Simulation summary

MACE-MPA-0 (machine-learned potential) gives NbSb5O6 (I4/mmm) a maximum phonon frequency at Γ (simulation cell) of 386.2 1/cm. PBEsol predicts that HfZr2N4 (I-42d) has a maximum phonon frequency at Γ (simulation cell) of 775.2 1/cm and a ΔE_mix vs. I-43d Hf3N4 and I-43d Zr3N4 of 0.129 meV atom⁻¹. PBEsol gives Cs2AgInBr5Cl (I4mm) a maximum phonon frequency at Γ (simulation cell) of 223.3 1/cm. PBEsol gives SnGeSi4O12 (C2) a maximum phonon frequency at Γ (simulation cell) of 1146 1/cm. PBEsol predicts that wurtzite MgSe has a maximum phonon frequency at Γ (simulation cell) of 289.2 1/cm. PBEsol predicts that Ga2AlInAs2BiSb (Pm) has a maximum phonon frequency at Γ (simulation cell) of 313.3 1/cm and a ΔE_mix vs. Pm Ga2AlInAs2Sb2 and Pm Ga2AlInAs2Bi2 of 4.490 meV atom⁻¹. MACE-MPA-0 (machine-learned potential) predicts that YScAl2N4 (Cmmm) has a maximum phonon frequency at Γ (simulation cell) of 716.1 1/cm. LDA gives Si4GeC3 (P-43m) a maximum phonon frequency at Γ (simulation cell) of 673.7 1/cm and a ΔE_mix vs. F-43m SiGe and F-43m SiC of 397.6 meV atom⁻¹. PBE gives ordered CdSe0.75S0.25 (P-43m) a maximum phonon frequency at Γ (simulation cell) of 238.8 1/cm and a ΔE_mix vs. F-43m CdSe and F-43m CdS of 4.318 meV atom⁻¹. r2SCAN gives Tl3AsSe3 (R3m) a maximum phonon frequency at Γ (simulation cell) of 242.7 1/cm. LDA gives In3GaSb4 (P-43m) a maximum phonon frequency at Γ (simulation cell) of 198.1 1/cm and a ΔE_mix vs. F-43m InSb and F-43m GaSb of 10.34 meV atom⁻¹. PET-OMat-S (machine-learned potential) predicts that ordered PbGe0.5Si1.5N4 (Pm) has a maximum phonon frequency at Γ (simulation cell) of 941.5 1/cm. LDA predicts that AlN (F-43m) has a maximum phonon frequency at Γ (simulation cell) of 720.6 1/cm. PBEsol predicts that Ca6SnGeO2 (P4/mmm) has a maximum phonon frequency at Γ (simulation cell) of 358.4 1/cm. PBEsol predicts that Ta3WC4 (Pm-3m) has a maximum phonon frequency at Γ (simulation cell) of 638.9 1/cm. r2SCAN+D3(BJ)-ATM predicts that ordered HgTe0.25Se0.75 (P-43m) has a maximum phonon frequency at Γ (simulation cell) of 162.0 1/cm and a ΔE_mix vs. F-43m HgTe and F-43m HgSe of 8.453 meV atom⁻¹. PBEsol gives vacancy-ordered double perovskite Cs2SnCl6 (Fm-3m) a maximum phonon frequency at Γ (simulation cell) of 292.4 1/cm. PBEsol gives Mg2Cd2HgSe5 (C2) a maximum phonon frequency at Γ (simulation cell) of 278.2 1/cm. MACE-MPA-0+D3(BJ) (machine-learned potential) gives ordered Hf0.25Zr0.5Ti0.25SO (C2) a maximum phonon frequency at Γ (simulation cell) of 758.2 1/cm. MEAM (force field) gives 3C-SiC (F-43m) a maximum phonon frequency at Γ (simulation cell) of 1140 1/cm and an alloy formation energy referenced to the Fd-3m phases of silicon and carbon of -375.3 meV atom⁻¹. PBE gives ordered Si0.25Ge0.75 (Imm2) a maximum phonon frequency at Γ (simulation cell) of 380.3 1/cm and an alloy formation energy referenced to the P63/mmc phases of germanium and silicon of 17.46 meV atom⁻¹. SevenNet-l3i5 (machine-learned potential) gives NbV3O8 (C222) a maximum phonon frequency at Γ (simulation cell) of 727.5 1/cm. PBE gives Li2SO (P63mc) a maximum phonon frequency at Γ (simulation cell) of 644.6 1/cm. PBEsol predicts that CaAlBSnO6 (R3) has a maximum phonon frequency at Γ (simulation cell) of 1084 1/cm. PET-OMat-S (machine-learned potential) gives Cs2InBiBr4Cl2 (I4/mmm) a maximum phonon frequency at Γ (simulation cell) of 218.9 1/cm. PET-MAD-S 1.6 (machine-learned potential) predicts that Ag3ClF2 (I4/mmm) has a maximum phonon frequency at Γ (simulation cell) of 322.1 1/cm. SevenNet-0 (machine-learned potential) gives LaY2Al3O9 (P-3m1) a maximum phonon frequency at Γ (simulation cell) of 813.6 1/cm. PBEsol gives TaTe4 (P4/mcc) a maximum phonon frequency at Γ (simulation cell) of 182.6 1/cm. PBE gives B2NAs (P3m1) a maximum phonon frequency at Γ (simulation cell) of 937.9 1/cm. MACE-MPA-0 (machine-learned potential) predicts that ordered Zn0.25Cd0.75Te (P-43m) has a maximum phonon frequency at Γ (simulation cell) of 147.1 1/cm and a ΔE_mix vs. F-43m ZnTe and F-43m CdTe of 7.043 meV atom⁻¹. PBEsol predicts that ordered Mo0.5W0.5O3 (P4mm) has a maximum phonon frequency at Γ (simulation cell) of 1016 1/cm. SevenNet-l3i5+D3(BJ) (machine-learned potential) predicts that BaPbF2ClI (Pm) has a maximum phonon frequency at Γ (simulation cell) of 267.1 1/cm.